Formula	Space group	System	Theory	Remark	Result
gallium phosphide (GaP)	No. 216	Ni_Ga at the P core of the 90° Shockley partial dislocation, Burgers vector 1/6⟨112⟩, line along ⟨110⟩, glide plane (111), core structure: glide set, with the double-period reconstruction, one defect per 15.4 Å of line	DFT (r2SCAN)	not checked against measurements	(0/-1) transition level above the bulk valence band maximum for the defect in bulk material 0.47 eV; (-1/-2) transition level above the bulk valence band maximum for the defect in bulk material 1.31 eV
gallium arsenide (GaAs)	No. 216	Au_Ga at the As core of the 90° Shockley partial dislocation, Burgers vector 1/6⟨112⟩, line along ⟨110⟩, glide plane (111), core structure: glide set, with the double-period reconstruction, one defect per 16.0 Å of line	DFT (r2SCAN)	not checked against measurements; includes the potential of a charged line, which depends on the cell	core-site defect level (-1/-2) above bulk Ev 0.49 eV
AlN	P63mc	Cr on Al's site at the threading edge (a-type) dislocation, Burgers vector 1/3⟨11-20⟩, line along [0001], glide plane (1-100), core structure: 4 ring, one defect per 10.0 Å of line	DFT (r2SCAN)	not checked against measurements	core-site defect level (+1/0) above bulk Ev 0.98 eV; core-site defect level (0/-1) above bulk Ev 2.74 eV; (+2/+1) transition level above the bulk valence band maximum for the defect in bulk material 0.00 eV; (+1/0) transition level above the bulk valence band maximum for the defect in bulk material 2.23 eV; (0/-1) transition level above the bulk valence band maximum for the defect in bulk material 3.27 eV; (-1/-2) transition level above the bulk valence band maximum for the defect in bulk material 4.48 eV
InP	F-43m	O on P's site at the In core of the Lomer edge dislocation, Burgers vector 1/2⟨110⟩, line along ⟨110⟩, glide plane (001), core structure: 5/7 ring, one defect per 16.7 Å of line	DFT (r2SCAN)	not checked against measurements; the crystal between the cell's cores is strongly sheared	(+1/0) transition level above the bulk valence band maximum for the defect in bulk material 0.87 eV
gallium antimonide (GaSb)	No. 216	Si_Sb at the Ga core of the 90° Shockley partial dislocation, Burgers vector 1/6⟨112⟩, line along ⟨110⟩, glide plane (111), core structure: glide set, with the double-period reconstruction, one defect per 17.3 Å of line	DFT (r2SCAN)	not checked against measurements; includes the potential of a charged line, which depends on the cell	core-site defect level (+1/-1) above bulk Ev 0.10 eV
cadmium telluride (CdTe)	No. 216	hydrogen interstitial at the Te-core 30-degree Shockley partial, Burgers vector 1/6⟨112⟩, line direction ⟨110⟩, glide plane (111), lowest-energy core found, one defect per 18.5 Å of line	DFT (r2SCAN)	not checked against measurements	(+1/-1) transition level above the bulk valence band maximum for the defect in bulk material 1.01 eV
germanium (Ge)	No. 227	interstitial N at the perfect screw dislocation, Burgers vector 1/2⟨110⟩, line along ⟨110⟩, core structure: glide set, reconstructed with a double period, one defect per 16.1 Å of line	DFT (r2SCAN)	not checked against measurements	(+1/-1) transition level above the bulk valence band maximum for the defect in bulk material 0.11 eV
boron arsenide (BAs)	No. 216	oxygen on the arsenic sublattice at the As-core 30° Shockley partial dislocation, Burgers vector 1/6⟨112⟩, line along ⟨110⟩, glide plane (111), core structure: glide set, with its core atoms paired along the line, one defect per 13.5 Å of line	HSE06 on r²SCAN geometries	not checked against measurements; includes the potential of a charged line, which depends on the cell; an electronic state is unsure	core-site defect level (0/-1) above bulk Ev 0.22 eV; core-site defect level (-1/-2) above bulk Ev 1.05 eV
silicon (Si)	No. 227	Tl substituting for Si at the 90° Shockley partial, Burgers vector 1/6⟨112⟩, line along ⟨110⟩, glide plane (111), core structure: glide set, with the single-period reconstruction, one defect per 15.4 Å of line	DFT (r2SCAN)	not checked against measurements	(0/-1) transition level above the bulk valence band maximum for the defect in bulk material 0.11 eV
silicon carbide (SiC)	No. 216	Nb_Si at the perfect screw dislocation, Burgers vector 1/2⟨110⟩, line along ⟨110⟩, core structure: glide set, reconstructed with a double period, one defect per 12.3 Å of line	DFT (r2SCAN)	not checked against measurements	core-site defect level (+1/0) above bulk Ev 1.31 eV
carbon (C)	No. 227	Ge substituting for C at the 30° Shockley partial, Burgers vector 1/6⟨112⟩, line along ⟨110⟩, glide plane (111), core structure: glide set, with its core atoms paired along the line, one defect per 10.1 Å of line	DFT (r2SCAN)	not checked against measurements	core-site defect level (0/-2) above bulk Ev 3.61 eV
zinc selenide (ZnSe)	No. 216	arsenic on the selenium sublattice at the Se-core 30° Shockley partial dislocation, Burgers vector 1/6⟨112⟩, line direction ⟨110⟩, glide plane (111), lowest-energy core found, one defect per 16.0 Å of line	DFT (r2SCAN)	not checked against measurements; includes the potential of a charged line, which depends on the cell	core-site defect level (+1/-1) above bulk Ev 1.45 eV